Calculated properties

r2SCAN molecular dynamics predicts that one impact of a neutral 50 eV Ar atom on fluorinated monoclinic HfO2(-111), with 18.3 F per nm², after adding 6.1 HF per nm² (incident along the surface normal, aim point 0.1 Å from the topmost Hf, trajectory 1.11 Å from one F (1.6 Å above the top) and 1.72 Å from another F (1.2 Å above the top), T = 0 K) (remark: not checked against measurements; a longer run might end differently; one trajectory, not a mean) has a number of the slab's bonds left broken (between the atoms that remain, after relaxing) of 5 and a number of new bonds in the slab (between the atoms that remain, after relaxing) of 5.
r2SCAN molecular dynamics gives one impact of a neutral 50 eV Ar atom on a-SiO2 with F (reconstructed) (impinging along the normal, aimed 0.1 Å from the highest Si, with the line 0.89 Å from an F atom 0.8 Å over the top and 0.10 Å from an Si atom 0.4 Å under the top, surface at 0 K) (remark: not checked against measurements; one trajectory, not a mean; a learned potential made the glass) a number of the slab's bonds left broken (between the atoms that remain, after relaxing) of 1 and a number of new bonds in the slab (between the atoms that remain, after relaxing) of 2.